Simulation summary

[r2SCAN] Na3WO4Cl (space group P4/nmm): Na-projected ⟨ωph⟩ = 181 cm-1, W-projected ⟨ωph⟩ = 191 cm-1, O-projected ⟨ωph⟩ = 439 cm-1, Cl-projected ⟨ωph⟩ = 155 cm-1
[r2SCAN+U] Cr2(PO4)I (space group P21/c): Cr-projected ⟨ωph⟩ = 212 cm-1, P-projected ⟨ωph⟩ = 643 cm-1, O-projected ⟨ωph⟩ = 521 cm-1, I-projected ⟨ωph⟩ = 83 cm-1